Computed values

1. hydroxyl-terminated wurtzite ZnO(0001) with bridging OH at a surface density of 5.6 nm⁻², surface Zn atom (bonded to 3 O; 1.4 Å below the adsorbate-free surface's top heavy atom) beside intact adsorbed SiH4, coverage 0.92 per nm²: r2SCAN ΔSCF on r2SCAN+rVV10 geometries (remark: its lab check passed, but had no case like this; the slab has an unscreened polarization field; the slab's own field lowers the top's lines by roughly 0.2 eV against the substrate's; its calibration, in a metal, may not carry over; at best metastable, as a reacted form is lower; a bond of the surface opens) Zn 2p3/2 core ionization energy (relative to the vacuum level of the surface with no adsorbate, calibrated using one experimental peak) 1024.57 eV